{"compound": "monoclinic AuSr2Sb2", "space_group": "C2/m", "system": "121Sb Mössbauer spectroscopy", "method": "r2SCAN+rVV10", "site-averaged isomer shift δ_IS (rel. to InSb) [mm/s]": 0.87}
{"compound": "monoclinic BaSb2Se4", "space_group": "Cc", "system": "121Sb Mössbauer spectroscopy", "method": "r2SCAN+rVV10", "site-averaged isomer shift δ_IS (rel. to InSb) [mm/s]": -5.81}
{"compound": "tetragonal Cu3NiSr2Sb4", "space_group": "P-4m2", "system": "121Sb Mössbauer spectroscopy", "method": "DFT (r2SCAN)", "site-averaged isomer shift δ_IS (rel. to InSb) [mm/s]": 0.29}
{"compound": "orthorhombic Ag5Sb3", "space_group": "Cmmm", "system": "121Sb Mössbauer spectroscopy", "method": "DFT (r2SCAN)", "site-averaged isomer shift δ_IS (rel. to InSb) [mm/s]": -3.07}
{"compound": "tetragonal AuY2Sb4", "space_group": "P-4m2", "system": "121Sb Mössbauer spectroscopy", "method": "r2SCAN+rVV10", "site-averaged isomer shift δ_IS (rel. to InSb) [mm/s]": -0.45}
{"compound": "tetragonal Pd4Ba2GeSb3", "space_group": "P-4m2", "system": "121Sb Mössbauer spectroscopy", "method": "DFT (r2SCAN)", "site-averaged isomer shift δ_IS (rel. to InSb) [mm/s]": 0.73}
{"compound": "SbTe", "space_group": "P-3m1", "system": "121Sb Mössbauer spectrum", "method": "r2SCAN+rVV10", "site-averaged isomer shift δ_IS (rel. to InSb) [mm/s]": -5.01}
{"compound": "orthorhombic SbO2 (antimony tetroxide)", "space_group": "Pnna", "system": "121Sb Mössbauer spectroscopy", "method": "DFT (r2SCAN)", "site-averaged isomer shift δ_IS (rel. to InSb) [mm/s]": 1.02}
{"compound": "orthorhombic Pd5CaSb3", "space_group": "Cmcm", "system": "121Sb Mössbauer spectroscopy", "method": "DFT (r2SCAN)", "site-averaged isomer shift δ_IS (rel. to InSb) [mm/s]": 1.26}
{"compound": "tetragonal AuLa2Sb4", "space_group": "P-4m2", "system": "121Sb Mössbauer spectroscopy", "method": "r2SCAN+rVV10", "site-averaged isomer shift δ_IS (rel. to InSb) [mm/s]": -0.45}
{"compound": "monoclinic Nb4Zr2C3Sb3", "space_group": "C2/c", "system": "121Sb Mössbauer spectroscopy", "method": "DFT (r2SCAN)", "site-averaged isomer shift δ_IS (rel. to InSb) [mm/s]": 0.60}
{"compound": "orthorhombic Ba3SbP", "space_group": "Cmmm", "system": "121Sb Mössbauer spectroscopy", "method": "r2SCAN+rVV10", "site-averaged isomer shift δ_IS (rel. to InSb) [mm/s]": 1.09}